First-principles data

the La-Rh-Ga-Sn compound La₂Rh₅Ga₂Sn (P4/mbm) was studied in r2SCAN, where its interband imaginary permittivity ε″ at 0.5 eV equals 52, its interband imaginary permittivity ε″ at 0.75 eV equals 38, its interband imaginary permittivity ε″ at 1 eV equals 33, its interband imaginary permittivity ε″ at 1.25 eV equals 20, its interband imaginary permittivity ε″ at 1.5 eV equals 19 and its interband imaginary permittivity ε″ at 2 eV equals 21.

the Sc-Ti-Al compound ScTiAl₆ (P6̄m2) was studied in r2SCAN, where its interband imaginary permittivity ε″ at 0.5 eV equals 61, its interband imaginary permittivity ε″ at 0.75 eV equals 63, its interband imaginary permittivity ε″ at 1 eV equals 35, its interband imaginary permittivity ε″ at 1.25 eV equals 21, its interband imaginary permittivity ε″ at 1.5 eV equals 27 and its interband imaginary permittivity ε″ at 2 eV equals 29.

the Y-Rh-Ga compound Y₂RhGa₂ (C2/m) was studied in r2SCAN, where its interband imaginary permittivity ε″ at 3 eV equals 8.9 and its interband imaginary permittivity ε″ at 5 eV equals 7.4.

Within r2SCAN, the Ru-Al compound RuAl₆ (Cmcm) is found to have an interband imaginary permittivity ε″ at 0.5 eV of 65, an interband imaginary permittivity ε″ at 0.75 eV of 41, an interband imaginary permittivity ε″ at 1 eV of 34, an interband imaginary permittivity ε″ at 1.25 eV of 34, an interband imaginary permittivity ε″ at 1.5 eV of 32 and an interband imaginary permittivity ε″ at 2 eV of 34.

Within r2SCAN, the Sr-Cu-Ga compound Sr₂Cu₃Ga (Fmmm) is found to have an interband imaginary permittivity ε″ at 3 eV of 5.6 and an interband imaginary permittivity ε″ at 5 eV of 2.7.

the Sc-Ga compound ScGa₂ (Cmmm) was studied in r2SCAN, where its interband imaginary permittivity ε″ at 3 eV equals 17 and its interband imaginary permittivity ε″ at 5 eV equals 10.

yttrium silver sulfide (Y₅AgS₄) (C2/m) was studied in r2SCAN, where its interband imaginary permittivity ε″ at 3 eV equals 3.5 and its interband imaginary permittivity ε″ at 5 eV equals 4.4.

the Mg-Pt-Al compound Mg₂Pt₂Al (C2/c) was studied in r2SCAN, where its interband imaginary permittivity ε″ at 3 eV equals 9.8 and its interband imaginary permittivity ε″ at 5 eV equals 5.5.